{"compound": "wurtzite GaN", "space_group": "P63mc", "system": "Mn on Ga's site next to a vacancy of Ga, charge -2, spin 3/2, about Cs symmetry, nucleus: Mn with 4 N at 1.72 to 1.99 Å, part of the defect and with the most spin", "method": "DFT-HSE06", "remark": "not checked against measurements; may be spin-contaminated", "manganese-55 quadrupolar coupling constant [MHz]": 75.5, "asymmetry of the EFG tensor": 0.35}
{"compound": "diamond cubic silicon", "space_group": "Fd3̄m, #227", "system": "substitutional gold neighboring manganese at an interstitial site (Au_Si–Mnᵢ), charge -1, spin 5/2, about C3v symmetry, nucleus: Mn with 9 Si at 2.50 to 2.76 Å and 1 Au at 2.52 Å, part of the defect and with the most spin", "method": "DD-PBE0 on HSE06 geometries", "remark": "not checked against measurements; sensitive to the k-mesh", "manganese-55 quadrupolar coupling constant [MHz]": -36.3}
{"compound": "tetragonal SrTiO3", "space_group": "I4/mcm", "system": "Mn on Ti's site, charge -2, spin 5/2, about Ci symmetry, nucleus: Mn with 6 O at 2.08 to 2.09 Å, part of the defect and with the most spin", "method": "PBEsol on HSE06 geometries", "remark": "not checked against measurements; some of the distortion may be the host's own", "manganese-55 quadrupolar coupling constant [MHz]": -7.04}
{"compound": "tetragonal germanium dioxide", "system": "manganese incorporated on the germanium sublattice (Mn_Ge), charge -1, spin 2, about D2h symmetry, nucleus: Mn with 6 O at 1.92 to 2.04 Å, part of the defect and with the most spin", "method": "PBEsol on HSE06 geometries", "remark": "not checked against measurements", "manganese-55 quadrupolar coupling constant [MHz]": -49.1}